Within HSE06+D3, C₂₀H₂₀S₂ (P-1) (at p = 2 GPa) (remark: doubtful) is found to have a harmonic mean of the directional hole effective masses of 2.120 m_e. Within TASK, ordered Mg₀.₅Zn₀.₅S (Pmc2₁) (-3.6% uniaxial strain parallel to [010]) is found to have a harmonic mean of the directional hole effective masses of 0.764 m_e. Mg₂SnSiAs₄ (I-4) (+1% (100) biaxial strain) was studied in PBEsol, where its harmonic mean of the directional hole effective masses equals 0.206 m_e, its median energy of optical excitations equals 3.476 eV, its strain energy per atom equals 1.110 meV/atom and its mean biaxial stress (tension positive) equals 0.702 GPa. Within TASK, lithium barium orthosilicate (Li₂BaSiO₄) (I-42m) (remark: doubtful) is found to have a harmonic mean of the directional hole effective masses of 1.260 m_e. Within PBEsol, TeSeO4 (Ima2) (-3% biaxial strain in the (100) plane) is found to have a harmonic mean of the directional hole effective masses of 1.187 m_e, a strain energy per atom of 6.923 meV/atom and a mean biaxial stress (tension positive) of -2.254 GPa. Within PBEsol, Zn₄Sn₃SiP₈ (C2) (+2.4% (001) biaxial strain) is found to have a harmonic mean of the directional hole effective masses of 0.163 m_e, a strain energy per atom of 11.70 meV/atom and a mean biaxial stress (tension positive) of 3.638 GPa. Zn₄SeTe₂S (Cm) ([001] axis strained by +1.6%, remaining dimensions unchanged) was studied in PBEsol, where its harmonic mean of the directional hole effective masses equals 0.240 m_e, its strain energy per atom equals 1.573 meV/atom and its uniaxial stress σ (positive in tension) equals 1.464 GPa. Within r2SCAN, Mg₂Cd₈S₆TeSe₃ (Pm) (at p = 6 GPa) is found to have a harmonic mean of the directional hole effective masses of 0.516 m_e. AgInOS (P2₁/c) (cell parameters taken from AgGaOS) was studied in PBEsol, where its harmonic mean of the directional hole effective masses equals 0.930 m_e and its median energy of optical excitations equals 4.402 eV. C₃H₆N₆O₅ (P2₁/c) (at p = 6 GPa) was studied in rVV10, where its harmonic mean of the directional hole effective masses equals 5.354 m_e. Within mBJ, Ba₃PbS₄ (P4/mmm) is found to have a harmonic mean of the directional hole effective masses of 0.407 m_e. Within SCAN, Na3ScCl6 (R3) (on the lattice of Na3LuCl6) (remark: doubtful) is found to have a harmonic mean of the directional hole effective masses of 5.860 m_e. Within PBEsol, KAsZr₂O₆ (Amm2) (at p = 6 GPa) is found to have a harmonic mean of the directional hole effective masses of 1.791 m_e. Ge₄RuP₄ (P1) (-0.75% uniaxial strain parallel to [100]) was studied in r2SCAN, where its harmonic mean of the directional hole effective masses equals 1.071 m_e, its strain energy per atom equals 0.543 meV/atom and its uniaxial stress σ (positive in tension) equals -1.175 GPa. NaCuMnSe₂ (Cm) (-0.8% (001) biaxial strain) was studied in r2SCAN (remark: doubtful), where its harmonic mean of the directional hole effective masses equals 0.441 m_e. InAsS₃Se (P1) was studied in mTASK, where its harmonic mean of the directional hole effective masses equals 1.094 m_e.